Computed values

[WC] tetragonal Sn2AuBaGe (I4mm, no. 107): E_form = -0.56 eV/atom
[HSE06] rhombohedral Al5AsSb4 (R3m, no. 160), -2.4% (0001) biaxial strain, out-of-plane dimension fixed: theoretical minimum direct band gap = 1.225 eV
[rev-vdW-DF2] Ca2Bi3 (C2/m): density of electronic states g(E) within roughly 0.4 eV on either side of the Fermi level = 0.412 states/eV per atom
[rVV10] trigonal Ga3AlS4F4 (P3m1, no. 156) (remark: without LO-TO splitting): highest phonon wavenumber at q = 0 (without LO–TO splitting) = 775 1/cm
[HSE06] Ba2BO3Br (P321): theoretical Eg = 4.09 eV
[r2SCAN] tetragonal Ga3Sc5N8 (P4mm, no. 99): theoretical minimum direct band gap = 0.784 eV
[PBEsol] Hf3TiRh4Bi4 (P-43m): electron band mass = 0.28 m_e
[PBEsol] tetragonal PdTaHg (P4/nmm, no. 129), using the HgHfPd cell parameters: theoretical Eg = 0.00 eV
[PBEsol] tetragonal Ga3Ni2Pt (P4/mmm, no. 123): E_form = -0.43 eV/atom
[HSE12s] monoclinic BiMg2Ba4AsSb2 (Pm, no. 6): theoretical Eg = 0.96 eV
[PBEsol] monoclinic YGaK2O4 (P2/m, no. 10), using the K2GaInO4 cell parameters: theoretical minimum direct band gap = 2.869 eV
[r²SCAN+D3(BJ)-ATM] orthorhombic GaScO3 (Pcca, no. 54): cell volume per atom = 11.5 Å³/atom